Crystal; Space group; System; Functional; Remark; Result
O3Br; -; two-dimensional (2D) nanosheet; revPBE+D3(BJ); doubtful; mh* (harmonic average over directions) 8.782 m_0
Ga2AlAs3; I-4m2; -; r²SCAN+D3(BJ); -; "mh* (harmonic average over directions) 0.177 m_0; isotropic shear modulus μ (Hill approximation) 46.80 GPa; VRH-averaged elastic modulus E 116.9 GPa; isotropic Poisson ratio (VRH) 0.249; empirically estimated Vickers hardness 7.067 GPa"
Al4GeSiS10; Pmn21; -; LDA; doubtful; mh* (harmonic average over directions) 1.416 m_0
SnPbSeTe; Pmn21; -; TASK; -; mh* (harmonic average over directions) 0.230 m_0
MgZnO2; Cm; uniaxially strained by +0.75% along [100]; GGA-PBE; -; "mh* (harmonic average over directions) 0.858 m_0; E_strain 0.218 meV per atom; stress along the uniaxial loading direction (positive for tension) 0.875 GPa"
NaLaZr2O6; P4/mmm; -; GGA-PBE; doubtful; mh* (harmonic average over directions) 1.475 m_0
SnGe4SiN8; R3m; -; GGA-PBEsol; -; "mh* (harmonic average over directions) 0.810 m_0; isotropic shear modulus μ (Hill approximation) 147.0 GPa; VRH-averaged elastic modulus E 363.4 GPa; C11 469.7 GPa; C12 133.4 GPa"
YSc2AlN4; I-4m2; (001)-plane biaxial strain: +1.5%, cell clamped out of plane; GGA-PBEsol; -; "mh* (harmonic average over directions) 0.381 m_0; E_strain 6.903 meV per atom; mean in-plane normal stress in the tension-positive convention 6.394 GPa"
Si3TiO8; Cmmm; -; r²SCAN; doubtful; mh* (harmonic average over directions) 1.324 m_0
Li2Sr6SbAsO12; R-3; -0.8% biaxial strain in the (11-20) plane; GGA-PBEsol; doubtful; mh* (harmonic average over directions) 1.984 m_0
InTaS2Se2; Pm; -; r²SCAN+rVV10; doubtful: the gap is so narrow that the bands may be inverted; mh* (harmonic average over directions) 0.383 m_0
Pb2HfTiO6; P4/mmm; -; GGA-PBEsol; -; "mh* (harmonic average over directions) 0.430 m_0; isotropic shear modulus μ (Hill approximation) 95.07 GPa; VRH-averaged elastic modulus E 243.5 GPa; C11 310.5 GPa; C12 139.2 GPa"
BiSbSe3; -; two-dimensional (2D) nanosheet; GGA-PBE; doubtful; mh* (harmonic average over directions) 0.617 m_0
Ga4PAs3; P3m1; -; PW91; -; mh* (harmonic average over directions) 0.076 m_0
AlB3N4; Imm2; -; PBE+D3(BJ); doubtful; mh* (harmonic average over directions) 1.131 m_0
K2AgAlCl6; Fm-3m; under biaxial strain of -0.8% in the (001) plane; GGA-PBEsol; doubtful; mh* (harmonic average over directions) 0.971 m_0